Simulation summary

Crystal; Symmetry; System; Theory; Result
Ag3 Ni2; #166; on the lattice of Pt2Ag3; AM05; "density of states within about 0.2 eV of the Fermi level 1.056 states/eV per atom; spin polarisation near the Fermi level -50.62 %; largest spin moment on one atom 0.333 μB"
Al1 Fe2 La1; #166; -; DFT-PBEsol; "density of states within about 0.2 eV of the Fermi level 0.858 states/eV per atom; mean Fermi velocity 2.607 10⁵ m/s; spin polarisation near the Fermi level -35.88 %; shear modulus (Hill average) 36.84 GPa; Young's modulus (Hill average) 97.04 GPa; elastic constant C11 178.8 GPa"